First-principles data

formula & case & functional & remark & result \\
\hline
α-cristobalite SiO2(101) surface with a single-silanol density of 4.9 nm⁻² & reaction O-GeH3* + O3 → O-GeH2(OOOH)* (oxidant's insertion; following O-H* + Ge2H6 → O-GeH3* + GeH4; the grafted Ge is bonded to one O of the surface; GeH3 = germyl), 1.63 nm² supercell & ωB97M-V//r2SCAN+rVV10 & not checked against measurements & adsorption energy before reaction (negative if bound) -0.29 eV; reaction energy (from the separated reactants to the product) -3.32 eV; reaction energy (from the separated reactants to the product, at the best site found) -3.56 eV \\
(110)-oriented germanium in which every top surface atom carries one H atom & etch step (*Ge)(*GeH)2GeF + HF(g) → (*GeH)2GeF2 + *GeH (HF breaking the Ge-Ge back bond), cell area 1.36 nm² & r2SCAN+rVV10 & not checked against measurements & adsorption energy before reaction (negative if bound) -0.43 eV; reaction energy (from the separated reactants to the product) -0.05 eV \\